{"formula": "B3-type Al₀.₇₅Sc₀.₂₅N with Lu at 12.5% cation-site occupancy", "case": "fully relaxed, single Al₃₀Sc₁₂Lu₆N₄₈ SQS", "xc": "r2SCAN+rVV10", "V per cation [Å³]": 23.99}
{"formula": "HfO₂ (polar orthorhombic Pca2₁) doped with Co on 3.12% of the cation sublattice and charge-balanced by vacancies on 1.56% of O sites", "case": "stress-free, one SQS (Hf₃₁CoO₆₃), homogeneous switching, polar layers become spacers and spacers become polar", "xc": "r2SCAN+rVV10", "remark": "another path to the same state is lower", "V‡ per cation site [Å³]": 35.15, "calculated bandgap (at the transition state) [eV]": 2.06}
{"formula": "P21/c HfO₂ with 6.25% of the cations replaced by Al and 6.25% by Ta", "case": "in-plane lattice fixed to the polar phase's (001) plane at +2% biaxial strain, most stable orientation of this phase, one Hf₂₈Al₂Ta₂O₆₄ special quasirandom structure", "xc": "r2SCAN+rVV10", "V per cation [Å³]": 33.97, "mean biaxial stress (tension positive) [GPa]": 0.8}
{"formula": "t-ZrO₂:Mg (P42/nmc) with 3.12% Mg on the cation sublattice and 1.56% charge-compensating V_O on the O sublattice", "case": "fully relaxed, single Zr₃₁MgO₆₃ SQS", "xc": "r2SCAN+rVV10", "V per cation [Å³]": 33.44}